Simulation summary

Crystal & Space group & Case & Functional & Result \\
\hline
PdGeSe4 & P2/m & +1% (100) biaxial strain & r2SCAN-L & electronic DOS in a window of about ±0.2 eV centered on the Fermi energy 0.167 states/eV per atom \\
FeCo5Ga2 & I4/mmm & - & r2SCAN-L & electronic DOS in a window of about ±0.2 eV centered on the Fermi energy 0.705 states/eV per atom; spin polarisation near the Fermi level -49.30 %; highest spin magnetic moment among all atomic sites 2.830 μ_B \\